Simulation summary

compound; symmetry; system; method; remark; result
MgSr2H6; No. 164; Li substitutional on Mg, reservoirs: phases into which the host would decompose; r2SCAN with HSE06 band edges; -; "formation energy at the VBM for charge state +1 0.16 eV; formation energy at the VBM for charge state -1 3.09 eV"
baddeleyite-type HfO2; -; S–C defect pair (S_O–C_O); HSE06; "C_O–S_O(+6) may not be converged; the host may rearrange around C_O(+6); C_O(+6) may not be converged; a level of C_O–S_O may be missing"; pair binding energy for (C_O–S_O)^6+ formed from C_O^6+ + S_O^0 (isolated defects minus complex) 1.70 eV
BiEu2S4(101) surface; No. 62; terminated by Bi over S and Eu; r2SCAN; -; surface energy 0.7 J/m²
InGaN2; Pmc21; Si on Ga's site; HSE06; -; "charge-state transition level (+/0) referenced to the VBM 1.57 eV; charge-state transition level (+/0) under the CBM 0.01 eV"
antifluorite Rb2O(110) surface; -; terminated by Rb2O over Rb2O, from the bulk band edges; r2SCAN+rVV10; -; valence band maximum below the vacuum level 2.3 eV
HfGeO4; No. 88; Cl substitutional on O; r2SCAN with HSE06 band edges; -; "ZPL energy for hole capture by the -1 charge state 4.27 eV; reorganisation energy λ for hole capture by a centre of charge -1 1.90 eV; mean phonon energy Eph for capture of a hole by the -1 charge state 49 meV; Huang–Rhys factor (lower bound) for hole capture in the -1 charge state 38.5; classical NMP hole-capture barrier (initial charge state -1) 0.75 eV; peak photon energy emitted if hole capture by the -1 charge state is radiative 2.38 eV"
AuCdCsS2(241) surface; No. 67; terminated by S over Cs, from the bulk band edges; HSE06; -; valence band maximum below the vacuum level 5.1 eV
wurtzite-derived Mg2SbN3; Cmc21; C on N's site, site 4a at 0 0.35 0.88; r2SCAN with HSE06 band edges; further charges may be stable; emission FWHM at room temperature for hole capture in charge state -1 0.42 eV
VK2O2F3(101) surface; No. 62; terminated by 2 O over K, from the bulk band edges; HSE06; -; electron affinity χ 2.5 eV
ordered GaSb0.75As0.25(110) surface; No. 121; terminated by Ga2SbAs over Ga, from the bulk band edges; HSE06; -; electron affinity χ 4.0 eV
Y2O3; No. 206; diffusion of Y-site Hf via Y vacancies, bixbyite, 2- charge state; HSE06; -; "ΔEm for 3D migration 3.44 eV; maximum E_saddle among steps that move the dopant 3.44 eV"
LuNaP2S6(-112) surface; No. 2; terminated by S (out of 3 S) over S, 2 S (out of 3 S) and S, from the bulk band edges; r2SCAN; -; valence band maximum below the vacuum level 6.4 eV
InBi2S4(010) surface; No. 55; terminated by S over Bi; r2SCAN; -; work function Φ 3.7 eV
double perovskite YSr2SbO6; -; Y antisite on the Sr site; HSE06; -; "charge-state transition level (+/−) referenced to the VBM 4.67 eV; charge-state transition level (+/−) under the CBM 1.10 eV"
CsCN7(111) surface; No. 19; terminated by N (out of CsN2) over N (out of CN2), N, half a plane of N, N, half a plane of N and N, from the bulk band edges; HSE06; -; electron affinity χ 2.1 eV
PuAg3Br8; No. 166; -; r2SCAN+rVV10; -; magnetization M 0.2 Bohr magnetons per atom